At the DFT-HSE06 level, Mn2Ir4InAl (P4/mmm) shows a density of states within about 0.2 eV of the Fermi energy of 0.297 states/eV per atom, a spin polarisation of the electronic states near the Fermi level of 53.38 % and a largest local spin magnetic moment μ<sub>spin</sub> of 4.258 Bohr magnetons. According to DFT-HSE06, Au<sub>7</sub>Co (Fm-3m, cubic) (remark: not the ground state) has a density of states within about 0.2 eV of the Fermi energy of 0.270 states/eV per atom, a spin polarisation of the electronic states near the Fermi level of 0.03 % and a largest local spin magnetic moment μ<sub>spin</sub> of 2.112 Bohr magnetons. At the TM level, LaAu2Li2 (I4/mmm) (+0.8% biaxial strain in the (001) plane) shows a density of states within about 0.2 eV of the Fermi energy of 0.470 states/eV per atom, a strain energy of 0.528 meV per atom and a mean biaxial stress (tension positive) of 0.684 GPa. At the BLYP level, Ti<sub>2</sub>Sr<sub>2</sub>Sb<sub>2</sub>OF<sub>2</sub> (I4/mmm, tetragonal) (under biaxial strain of -1% in the (001) plane) shows a density of states within about 0.2 eV of the Fermi energy of 0.420 states/eV per atom. According to AM05, V<sub>2</sub>NiGe<sub>2</sub> (C2/m, monoclinic) (keeping the NiTi<sub>2</sub>Ge<sub>2</sub> lattice) (remark: doubtful: the average over energy may be far from the value at the Fermi level itself, and can even change the other way) has a density of states within about 0.2 eV of the Fermi energy of 0.754 states/eV per atom. At the rev-vdW-DF2 level, Si<sub>2</sub>Te<sub>3</sub> (P-31m, trigonal) shows a density of states within about 0.2 eV of the Fermi energy of 0.356 states/eV per atom, a Hill-averaged shear modulus G<sub>H</sub> of 14.07 GPa, a Young's modulus (Voigt–Reuss–Hill average) of 36.85 GPa, a single-crystal elastic constant C11 of 79.76 GPa, a single-crystal elastic constant C12 of 31.92 GPa and a single-crystal elastic constant C13 of 15.42 GPa. According to HISS, BiSnCu (R-3m, rhombohedral) (at 6 gigapascals) (remark: doubtful) has a density of states within about 0.2 eV of the Fermi energy of 0.283 states/eV per atom. According to HSEsol, TiNbSi2As2 (P4mm) has a density of states within about 0.2 eV of the Fermi energy of 0.242 states/eV per atom, a Hill-averaged shear modulus G<sub>H</sub> of 118.5 GPa, a Young's modulus (Voigt–Reuss–Hill average) of 286.9 GPa, a single-crystal elastic constant C11 of 312.9 GPa, a single-crystal elastic constant C12 of 95.09 GPa and a single-crystal elastic constant C13 of 79.50 GPa. At the OFR2 level, TiCa<sub>2</sub>S<sub>2</sub>Se<sub>2</sub> (I4/mmm, tetragonal) shows a density of states within about 0.2 eV of the Fermi energy of 0.191 states/eV per atom. At the DFT-PBEsol level, Ni<sub>3</sub>S<sub>4</sub> (C2/m, monoclinic) (keeping the Ni<sub>3</sub>Se<sub>4</sub> lattice) shows a density of states within about 0.2 eV of the Fermi energy of 0.667 states/eV per atom. At the DFT-PBEsol level, Cu<sub>4</sub>MnS<sub>5</sub> (I-4, tetragonal) (under biaxial strain of -2% in the (001) plane) shows a density of states within about 0.2 eV of the Fermi energy of 0.452 states/eV per atom, a spin polarisation of the electronic states near the Fermi level of 39.04 %, a largest local spin magnetic moment μ<sub>spin</sub> of 1.533 Bohr magnetons, a strain energy of 3.582 meV per atom and a mean biaxial stress (tension positive) of -1.579 GPa. According to DFT-r2SCAN, hexagonal diamond Sn has a density of states within about 0.2 eV of the Fermi energy of 0.030 states/eV per atom, a Hill-averaged shear modulus G<sub>H</sub> of 25.43 GPa, a Young's modulus (Voigt–Reuss–Hill average) of 63.79 GPa, a single-crystal elastic constant C11 of 80.39 GPa, a single-crystal elastic constant C12 of 28.27 GPa and a single-crystal elastic constant C13 of 19.52 GPa. As measured, Sn (I41/amd) has a Young's modulus of 55 GPa (298 K). As measured, Sn (tetragonal, I41/amd) has a shear modulus of 18.4 GPa. At the HSEsol level, AlRu<sub>3</sub>YSb (P-6m2, hexagonal) (remark: doubtful) shows a density of states within about 0.2 eV of the Fermi energy of 0.496 states/eV per atom. At the revTPSS level, AuInSc<sub>2</sub>Se<sub>4</sub> (P2/m, monoclinic) shows a density of states within about 0.2 eV of the Fermi energy of 0.094 states/eV per atom. According to DFT-PBEsol, AlPt<sub>4</sub>Fe<sub>3</sub> (Pmmm, orthorhombic) has a density of states within about 0.2 eV of the Fermi energy of 0.634 states/eV per atom, a spin polarisation of the electronic states near the Fermi level of -43.20 %, a largest local spin magnetic moment μ<sub>spin</sub> of 2.881 Bohr magnetons, an E<sub>MAE</sub> (easy axis > 0) of -0.422 meV per atom, a magnetocrystalline anisotropy constant K (K > 0 for an easy axis) of -4.978 MJ/m³ and an orbital magnetic moment of the most magnetic element of 0.072 Bohr magnetons. According to DFT-HSE06, Co2Pt4AuCu (P4mm) (+3% biaxial strain in the (110) plane, other dimensions held) has a density of states within about 0.2 eV of the Fermi energy of 0.347 states/eV per atom, a spin polarisation of the electronic states near the Fermi level of -22.78 % and a largest local spin magnetic moment μ<sub>spin</sub> of 2.481 Bohr magnetons.